Calculated properties

Task: estimate the r²SCAN result for a neutral In vacancy (site 1 of 2) in tetragonal In3PdPt12 in P4/mmm, tetragonal (32-site supercell).
Answer: density of states N(E) averaged over approximately E_F ± 0.4 eV 0.876 states/eV per atom

Q: What does AM05 give for a neutral Na vacancy in RbNaMg2P2 in P4mm (24-atom cell) (remark: doubtful: the moment doesn't fit the electron count, so bands are partly filled on this k-mesh)?
A: The total spin magnetic moment of the cell is 0.616 μB and the max. atomic spin moment m_s is 0.040 μB.

Q: What does PBEsol give for Ni5In3Sn2 in Cmcm?
A: The ΔE_f is -0.25 eV per atom.

Q: What does PBEsol give for monoclinic ordered GaP0.5As0.5(010) in P21/m, monoclinic (13.7 Å thin film)?
A: The VBM depth below vacuum is 4.88 eV.

Task: estimate the PET-OMat-S (machine-learned potential) result for a neutral Sb antisite on the As site (site 3 of 4) in rhombohedral Ga4BAs4Sb in R3m, rhombohedral (40-atom cell, μ_i = μ_i(pure element)).
Answer: defect formation enthalpy ΔH_f 0.72 eV

Q: What does LDA give for orthorhombic AlAu2Sr2(100) in Fdd2, orthorhombic (8.1 Å thin film)?
A: The density of states N(E) averaged over approximately E_F ± 0.2 eV is 0.504 states/eV per atom.

Task: estimate the BEEF-vdW result for tetragonal PdZrHfMg in P4mm, tetragonal.
Answer: density of states N(E) averaged over approximately E_F ± 0.4 eV 0.613 states/eV per atom

Q: What does SG4 give for a neutral Pd antisite on the Sc site (site 2 of 2) in tetragonal Pd12Sc3Sb in P4/mmm, tetragonal (32-atom cell, μ_i = μ_i(pure element)) (remark: doubtful: it includes the strain energy of another functional's geometry)?
A: The defect formation enthalpy ΔH_f is 3.50 eV.